First-principles data

Within TASK, GaFe₇ (space group I4/mmm, #139) is found to have a net magnetic moment of 2.35 μB per atom.
Within AM05, Al₂CoPt₂ (space group I4/mmm, #139) is found to have a net magnetic moment of 0.34 μB per atom.
H₂MnO₂ (space group C2/m, #12) was studied in r2SCAN+rVV10, where its net magnetic moment equals 0.00 μB per atom.
VTi2Si2C5 (space group P3m1) (-1.5% biaxial strain in the (11-20) plane) was studied in r2SCAN, where its net magnetic moment equals 0.08 μB per atom.
Ag₃CoTi₄ (space group P4/mmm, #123) was studied in PBEsol (remark: doubtful: it relaxed to a cell whose proportions differ from the given one's by over 8%), where its net magnetic moment equals 0.04 μB per atom.
Within GAM, AuCu₃AgDy (space group R3m, #160) is found to have a net magnetic moment of 0.78 μB per atom.
Within PBEsol, HgNi₆Mn (space group P6̄m2, #187) (constrained to the MnNi₆Zn lattice) is found to have a net magnetic moment of 0.70 μB per atom.
FeBaSb₂O₆ (space group R3, #146) was studied in LDA+U, where its net magnetic moment equals 0.40 μB per atom.
Within AM05, Cr2Fe (space group P-3m1) is found to have a net magnetic moment of 0.69 μB per atom.
Within PBEsol, FeNi5 (space group P4/mmm) (+1% biaxial strain in the (001) plane) is found to have a net magnetic moment of 0.95 μB per atom.
Ni₄PdMn (space group F4̄3m, #216) (uudd state) was studied in PBEsol, where its net magnetic moment equals 0.00 μB per atom.
Experimentally, unstrained AlCo2Mn (Fm-3m) has a saturation moment per atom of 1 μB. L21 AlCo₂Mn (+1.5% biaxial strain parallel to (001)) was studied in LDA, where its net magnetic moment equals 1.00 μB per atom.
Within PBEsol, Fe2PtPd4Ni5 (space group Pm) (+2.25% biaxial strain in the (001) plane) is found to have a net magnetic moment of 0.91 μB per atom.
Within HSE06, Fe₃ScSr₂O₉ (space group P3̄m1, #164) is found to have a net magnetic moment of 0.87 μB per atom.
Within HSE06, Na2Mn3Cl8 (space group R-3m) (spins parallel) is found to have a net magnetic moment of 1.15 μB per atom.
PtCo₄Mo (space group F4̄3m, #216) was studied in PBEsol, where its net magnetic moment equals 0.48 μB per atom.